First-principles data

L12 AgPt3 in Pm-3m; revPBE; formation enthalpy 0.03 eV per atom